Calculated properties

PET-MAD-S 1.6 (machine-learned potential) run on In3Al5P6As2 in R3m finished: elastic stiffness constant C44 = 33.41 GPa, polycrystalline Poisson's ratio ν (Hill average) = 0.273, empirical-model Hv = 5.724 GPa, longitudinal sound velocity v_l (polycrystalline) = 5.750 km/s, shear sound speed (polycrystalline) = 3.211 km/s, elastic Debye temperature θ_D = 374.2 K